formula; space group; system; expt.; theory; remark; result
K2CdHgCl6; P4/mmm, #123; at 4.5 GPa; -; DFT-PBE; -; V/N 26 Å^3/atom
AlNbO4; P-4m2, #115; -; -; revPBE; -; V/N 10 Å^3/atom
Ga3Al2P5; Cm, #8; -3% uniaxial strain along [100]; -; HSE06@PBE; -; computed energy gap 1.9 eV
Hf3W3C5; Cm, #8; +1% biaxial strain in the (001) plane; -; DFT-r2SCAN; -; V/N 12 Å^3/atom
MgBr2; -; nanosheet; -; HSE06@PBE; -; electron affinity (EA) 2.5 eV
TiAg; P4/nmm, #129; -; -; DFT (LDA); -; "DOS within ~0.2 eV of E_F 0.538 states/eV per atom; Fermi-surface average of v_F 4.358 10⁵ m/s"
Ti4Co5Ni; P4/mmm; +0.5% biaxial strain in the (110) plane; -; PET-OMat-S (machine-learned potential); -; V/N 13 Å^3/atom
ZrSi2O6; C222, #21; -; -; PW91; -; V/N 18 Å^3/atom
cubic SrVO3; Pm-3m, #221; -; -; revTPSS; doubtful; net magnetization 0.1 μ_B/atom
SnPb3; P3m1, #156; -; -; PET-OMat-S (machine-learned potential); -; V/N 42 Å^3/atom
Al2SeS; -; sheet; -; DFT (LDA); -; electron affinity (EA) 4.2 eV
CuAlTi2O6; R3, #146; -2.25% biaxial strain in the (0001) plane, other dimensions held; -; DFT-PBEsol; doubtful; static dielectric constant κ 25
GaSb; Fm-3m; -; GaSb (F-43m): formation enthalpy = -41.8 kJ/mol (298 K); PBE+D3(BJ); -; formation enthalpy 0.0 eV atom⁻¹
Pd5AuSn2; Pmm2; at 2.5 GPa; -; PET-OMat-S (machine-learned potential); -; V/N 17 Å^3/atom
Zr2TiPtSi4; Pm, #6; +2% biaxial strain in the (001) plane; -; PET-MAD-S 1.6 (machine-learned potential); -; V/N 17 Å^3/atom
In2Au2O3Te3; C2, #5; -; -; DFT-PBEsol; -; mean Te-site bond distance (CN = 2) 2.790 Å
Pb5SSe4; R3m, #160; -; -; DFT (LDA); -; CBM effective mass 0.33 m_e
Li8NbO6; R-3, #148; -; -; DFT (LDA); doubtful; DOS within ~0.4 eV of E_F 0.310 states/eV per atom
Mn3Co3Pt2; P4mm, #99; -1% biaxial strain in the (001) plane; -; DFT-PBE; "not the ground state; doubtful"; "DOS within ~0.2 eV of E_F 0.868 states/eV per atom; strain energy 1.736 meV atom⁻¹"
TaVN2; P-3m1, #164; -; -; DFT-PBE; -; "mass density 10.91 g/cm3; mean nearest-neighbor separation 2.135 Å; unit cell dimension a 2.858 Å; unit cell dimension c 5.593 Å; mean V-site bond distance (CN = 6) 2.106 Å"
InAl3N4; P3m1, #156; -; -; DFT-HSE06; -; computed smallest direct gap 2.470 eV
alpha-SnO; P4/nmm, #129; -1% biaxial strain in the (001) plane; unstrained SnO (P4/nmm): smallest direct gap = 2.27 eV; DFT (LDA); -; computed smallest direct gap 1.989 eV
Na2Cd3Te4; P-43m, #215; -; -; WC; -; hole effective mass (harmonic mean over directions) 0.252 m_e
polar orthorhombic HfO2; Pca21, #29; +3% biaxial strain in the (001) plane; unstrained HfO2 (phase not stated): smallest direct gap = 5.9 eV; DFT-HSE06; -; computed smallest direct gap 6.240 eV